Computed values

K₂PbF₆ (P3̄m1, #164); HSE06; calculated band gap: 5.52 eV
four-coordinate vacancy with one Al neighbor in the polar phase of HfO₂ at a relative chemical potential Δμ(O) of −3 eV; HSE06; relaxation energy of the first electron: 1.29 eV; optical depth of the first electron: 3.34 eV; correlation energy U: 0.208 eV
RuGa (B₂) system at a degree of Ga richness of 0.8; PBE (five facets); mean surface energy: 1.26 J/m²; share of {100} facets: 59.8 %; spread of the work function: 559 meV; mean surface stress: -0.00620 N/m
Hg–S in Ga32In4N36; HSE06 configuration-coordinate curves (equal parabolas), with PBE+U band edges corrected to HSE06; barrier to hole capture: 0.0421 eV
LuBiO₄ (P4/nbm, #125); HSE06; calculated least direct gap: 2.18 eV
Si-doped Al₃₅Ga₁₁B₂N₄₈ under −1.5% strain; HSE (32% exact exchange) with Kumagai-Oba charge correction; (+/−) depth: 0.209 eV; optical ionisation energy: 1.65 eV
NaLuTe2 (R-3m); r2SCAN; energy of formation: -1.50 eV per atom
HfIrPt(013) slab (Pnma, #62); r2SCAN; work function: 4.70 eV
EuScBi (I4/mmm, #139); r2SCAN+rVV10; volume: 29.5 Å³ per atom
β-ThSi₂; r2SCAN+rVV10; density: 7.87 g/cm³; cohesive energy: 6.00 eV/atom; states at Fermi level: 0.43 per eV per atom [measured: density = 7.828 g/cm³ (hexagonal, X-ray)]
TlBiO₂(NO₃)₂ (P1̄, #2); r2SCAN+rVV10; energy of formation: -0.66 eV per atom
LiTe₂O₄Cl (P4/mmm, #123); HSE06; calculated least direct gap: 2.27 eV
Ba2FeNbO6 (Fm-3m); r2SCAN; density: 6.45 g/cm³; energy above competing phases: -26 meV/atom; cohesive energy: 6.07 eV/atom
Ti Σ7(213̄0) grain boundary with two Ca atoms; PBE; boundary energy: -0.498 J/m²; segregation energy: -1.27 eV per solute
NaVTeO₆ (R3, #146); r2SCAN+U; density: 4.87 g/cm³; energy above competing phases: 132 meV/atom
LiGe2N3 (Cc); r2SCAN; density: 4.93 g/cm³; cohesive energy: 4.36 eV/atom